1. C2H6 adsorbed on Al/Cu-terminated η2-CuAl(001) (axes b < c < a): optB88-vdW//rev-vdW-DF2 (remark: the same calculation in rev-vdW-DF2 missed its lab check on binding energies) harmonic free energy of adsorption at 10 Pa (200 °C) 0.66 eV, harmonic free energy of adsorption at 10 Pa (300 °C) 0.84 eV, harmonic free energy of adsorption at 10 Pa (400 °C) 1.01 eV
2. SrTiO3-based perovskite alloy with 1 Ba on the Sr sublattice and 1 Zr on the Ti sublattice per 8 formula units, one quasi-random cell, stress-free, space group R3, pseudocubic axes a ≤ b ≤ c: PBEsol (remark: the same calculation in r2SCAN+rVV10 missed its lab check; the cell is polar, so this may be a frozen ferroelectric's response; omits the quantum motion that keeps real SrTiO3 non-polar) soft-mode frequency along a 82 cm-1, soft-mode frequency along b 82 cm-1, soft-mode frequency along c 82 cm-1, soft-mode share of the ionic permittivity along a 0.11, soft-mode share of the ionic permittivity along b 0.11, soft-mode share of the ionic permittivity along c 0.11
3. α-cristobalite SiO2(101) with a single-silanol density of 4.9 nm⁻², band of the bend of OH bonded to Hf (one mode per cell) at the reacting site after the step Hf-O-H* + SiH(NMe2)3 → Hf-O-SiH(NMe2)2* + HNMe2 (earlier: HfCl4 binds at O-H and loses Cl as HCl, then H2O replaces the grafted group's Cl with OH, releasing HCl (three times)), cell area 1.6 nm²: rev-vdW-DF2 (remark: not checked against measurements; the product may have lower forms; less sure, as it couples to atoms that were held) infrared intensity (per cell, field normal to the surface) 3.2 km/mol
4. interstitial Pd in a-SiN:H with 20 at.% H, defect charge +2, EF at mid-gap, mean over cells (lowest-energy site in each): r2SCAN+rVV10 on r2SCAN geometries (remark: not checked against measurements; the glass is a bond-switching model; the guest binds to a flaw of the glass in some cells) solution energy (against bulk Pd) 3.48 eV, solution energy (against a free Pd atom) -0.96 eV
5. oxygen vacancy near the a-HfO2/a-SiO2 interface, 0.6 Å into the amorphous HfO2 from interface 2, total charge 0, reaction: the O vacancy + H2 → 2 H on its cations: RPBE (remark: one path at one site in one model; not checked against measurements) forward barrier 0.23 eV, reverse barrier 1.73 eV, reaction energy (final less initial state) -1.50 eV
6. m-zirconium dioxide, pair made of an O self-interstitial and a Ti atom occupying a Zr lattice site (O_i–Ti_Zr), charge +1, spin 1/2, about C1 symmetry, nucleus: O with 1 O at 1.35 Å, 1 Ti at 2.11 Å and 2 Zr at 2.37 to 2.42 Å, 1.35 Å from the atom with the most spin: HSE06 isotropic ¹⁷O hyperfine coupling a -26.4 MHz, axial ¹⁷O hyperfine coupling b (A∥ = a + 2b) -46.1 MHz, quadrupole coupling eQVzz/h of ¹⁷O -14.8 MHz, field-gradient asymmetry η 0.35, net spin on the atom (in its Voronoi cell) 0.240 electrons, net s spin on the atom (in its PAW sphere) 0.004 electrons
7. an extra Ti atom in amorphous HfO2, charge +3, Fermi level at mid-gap, mean over cells' lowest sites: r2SCAN (remark: not checked against measurements; a learned potential made the glass; the glass settled further in some cells) solution energy (against bulk Ti) -2.72 eV, solution energy (against a free Ti atom) -7.37 eV
8. silicon, pair made of a C interstitial defect and Zn on a lattice site (C_i–Zn_Si), net spin moment: 0 μB for charge 0, 1 μB for charge -1, metastable defect configuration for charge 0: HISS (remark: the same atoms are lower as another defect; such values missed their lab check) emission width at 0 K (electron capture at charge 0) 0.12 eV, emission width at 0 K (hole capture at charge -1) 0.11 eV
9. Ti(N(CH3)2)3Cp adsorbed on Si-terminated C54-TiSi2(111) precovered with 8.8 Si per nm², 1.82 nm² cell: optB88-vdW//rev-vdW-DF2 (remark: the same calculation in rev-vdW-DF2 missed its lab check on clean surfaces; the search may have missed a lower arrangement of the layer) formation energy (against Ti(N(CH3)2)3Cp(g)) -1.59 eV, change in adsorption energy from the clean surface (positive if weaker) -0.21 eV
10. clean Ge(001)-(2×1) apart from the reaction site, reaction GaCl2* → GaCl* + Cl* (decomposition of an adsorbed fragment; the group's Cl moves to a surface Ge atom that is two bonds from its site, and its Ga atom bonds to a surface Ge atom that is two bonds from its site) at the two atoms of one dimer (Ge-GaCl2 and Ge-Cl), 2.56 nm² surface cell: HSE06-D3(BJ)//r2SCAN+rVV10 (remark: not checked against measurements) reaction energy (to the product, at the best site found) -0.24 eV
11. InMe3 adsorbed on fluorinated rutile GeO2(110), with 5.6 terminal F and 5.6 bridging F per nm², coverage 0.93 per nm², intact: r2SCAN+rVV10 (remark: partly dissociated, with a bond stretched by over 18%; the gap nearly closes, so it's sensitive to the cell and method; at best metastable, as a reacted form is lower in r2SCAN+rVV10) net Bader charge on the adsorbate 0.91 e, vacuum level shift on adsorption -2.63 eV, magnitude of the adsorbate's Hirshfeld spin moment 0.98 μB
12. NiSi2 (Fm-3m), fluorite-type structure, in tension along [100], other stresses relaxed: r2SCAN (remark: past the first instability in r2SCAN) true tensile stress (at 40% tensile strain) 27.6 GPa, true tensile stress (at 42.5% tensile strain) 28.5 GPa, true tensile stress (at 45% tensile strain) 29.3 GPa, true tensile stress (at 47.5% tensile strain) 30.0 GPa, true tensile stress (at 50% tensile strain) 30.7 GPa, true tensile stress (at 52.5% tensile strain) 31.3 GPa
13. amorphous TiSi2O6, reaction Si-O + NH3 → Si-NH2 + H-O of one molecule with one Si-O bond, at one 1.61 Å bond picked as typical, with the attacked Si bonded to 4 O, and the leaving O to 2 Si at an angle of 134° to the bond: transition-state theory on r2SCAN+rVV10 (remark: not checked against measurements; a learned potential made the glass; other bonds change too; the search is unsure in glasses with a metal; the attacked bond doesn't fully break; counted from a lower form of the glass; no tunnelling or back reaction) log10 of the rate per bond in s⁻¹ (in equilibrium with the gas at 1 bar, 400 °C) -9.0, log10 of the rate per bond in s⁻¹ (in equilibrium with the gas at 1 bar, 900 °C) -3.0
14. diamond(111), with one H on each top C atom, band of the symmetric N-C stretch of CH3 bonded to N (mixed with the motion of the slab's own bonds; 4 modes per cell) at the reacting site after the step C-H* + Hf(NMe2)4 → C-Hf(NMe2)3* + HNMe2, 0.9 nm² cell: PBEsol (remark: the product may have lower forms; less sure, as it couples to atoms that were held) harmonic wavenumber (intensity-weighted mean) 960 cm-1
15. α-In2Se3-type Al2SeTe2 QL, atomic order Se-Al-Te-Al-Te (bottom first), relative to the polar form with its fourfold metal at the bottom, polarity-reversed form, own relaxed lattice: r2SCAN (remark: not checked against measurements) energy relative to the polar form 77.76 meV per 5-atom cell
16. amorphous 4:1:1 indium-gallium-zinc oxide, In atom (bonded to 5 O at 2.06 to 2.31 Å) (the higher in coupling of 2 such), melt-quench model no. 5, without defects: r2SCAN with semicore states (remark: such values missed their lab check, which had only other elements; a learned potential made the glass) quadrupole coupling C_Q of ¹¹⁵In 467 MHz
17. aqueous cleavage of the Si-C bond of Si(OH)2-CH2 in the ring Si(OH)2CH2(SiH2CH2) (a cluster model of SiC or SiCO) by OH⁻, 3 added explicit waters, c(etchant) = 1 mol/L, along the associative path: ωB97M-V/SMD//B3LYP-D4 (remark: this method missed its lab check) gas-phase electronic part of the Gibbs energy barrier at 25 °C 41.6 kJ/mol, continuum solvation part of the Gibbs energy barrier at 25 °C 8.6 kJ/mol, zero-point part of the Gibbs energy barrier at 25 °C -4.7 kJ/mol, thermal enthalpy part of the Gibbs energy barrier at 25 °C -1.2 kJ/mol, entropic (-TΔS) part of the Gibbs energy barrier at 25 °C 2.3 kJ/mol
18. AlH(CH3)2* → Al(CH3)2* + H* on F-precovered, Al-terminated Al3Ti(110) (15.0 F/nm²), surface cell area 1.4 nm²: optB88-vdW//rev-vdW-DF2 (remark: the same calculation in rev-vdW-DF2 missed its lab check on clean surfaces' barriers; the layer has a lower arrangement that the search missed; the saddle has no imaginary mode on a rigid slab; the surface itself rearranges; may include a further rebuilding of the surface; it binds differently on the clean surface) energy of the transition state less that on the clean surface, both relative to the gas 0.10 eV
19. sandwich of m-phase HfO2(010) between molybdenum (110) slabs (oxygen content raised by 5.6 atoms per nm²), Mo atom (bonded to 1 H at 1.85 Å and 10 Mo at 2.60 to 3.18 Å; bonded to the added H; in the electrode's outer plane) at H on O's site (1.8 Å into the monoclinic HfO2(010) from the electrode's outer plane) in a stack: LAK ΔSCF on r2SCAN geometries (remark: atoms' shifts narrowly missed their lab check; one small model of the interface) core-level Mo 3d binding-energy shift (relative to the same atom without the defect) -0.24 eV
20. freestanding (111)-oriented cubic Fm-3m HfO2 thin film with a thickness of 5 cation layers, 1 HF(ads) per side per cell, cell area 44 Å²: r2SCAN+rVV10 (remark: not checked against measurements; the film left that phase as it relaxed, and what it became depends on the search) mean bond length in cation layer 1 (counted from the surface, mean of both faces) 2.118 Å, mean bond length in cation layer 2 (counted from the surface, mean of both faces) 2.146 Å, mean bond length in cation layer 3 (counted from the surface, mean of both faces) 2.150 Å
21. β-silicon nitride, vanadium atom occupying a Si lattice site, charge -1, spin 1, about Cs symmetry, nucleus: V with 4 N at 1.88 to 1.94 Å, part of the defect and with the most spin: HSE06 (remark: transition-metal guests' couplings missed their lab check; the orbital term is left out, and may be large) principal ⁵¹V hyperfine value (smallest in size) -60.7 MHz, principal ⁵¹V hyperfine value (middle in size) -95.2 MHz, principal ⁵¹V hyperfine value (largest in size) -131 MHz, core-polarization part of the isotropic ⁵¹V hyperfine coupling -224 MHz
22. amorphous 1:1:2 indium-gallium-zinc oxide, metal with a share of the trapped electrons at an O vacancy holding one H (charge -1; with two electrons trapped on metals): HSE06 ΔSCF on r2SCAN geometries (remark: not checked against measurements; a learned potential made the glass; some sites may ionize in a larger cell; some sites include a lasting rearrangement of the glass; most sites are probably less stable than at charge +1) scatter (1σ) of the core-level Ga 2p binding-energy shift (over 12 sites where that is Ga) 0.29 eV, scatter (1σ) of the core-level In 3d binding-energy shift (over 23 sites where that is In) 0.29 eV
23. In-Zn-O in the amorphous phase (In:Zn at. ratio 2:1), O atom (bonded to 3 In; 3.63 Å from the defect) at an O vacancy (charge +2; the missing O was bonded to 3 In; nearest metals In at 2.0 Å, In at 2.5 Å, In at 3.4 Å, In at 3.5 Å and In at 3.7 Å): LAK on r2SCAN geometries (remark: such values missed their lab check; a learned potential made the glass) quadrupole coupling C_Q of ¹⁷O 4.56 MHz
24. C2H5 adsorbed on (110)-oriented molybdenum after prior adsorption of 2.3 C₅H₅ groups per nm², surface cell area 1.75 nm²: optB88-vdW//rev-vdW-DF2 (remark: the same calculation in rev-vdW-DF2 missed its lab check on clean surfaces) formation energy (against CH4(g) and H2(g)) 0.57 eV